{"compound": "dimer configuration with oxygen bridging F–Si on the left and Si(NH)–OCH3 on the right", "method": "VASP (PBE, initial state)", "N 1s XPS peak shift [eV]": -0.56, "right-atom Si 2p BE shift [eV]": 0.60}
{"compound": "dimer-reconstructed surface with NC–Si–NH–Si(O)–H units at an applied strain of −1%", "method": "VASP (PBE, initial state)", "N 1s XPS peak shift [eV]": -0.29, "left-atom Si 2p BE shift [eV]": 0.67}
{"compound": "H–Si–NH–Si(O)(O)–SH dimer structure", "method": "Quantum ESPRESSO (PBE, equivalent core)", "N 1s XPS peak shift [eV]": -0.19}
{"compound": "Si(NH)–O–Si dimer functionalized with H3CO (left) and CH3 (right)", "method": "VASP (PBE, initial state)", "N 1s XPS peak shift [eV]": -0.37, "right-atom Si 2p BE shift [eV]": 0.53}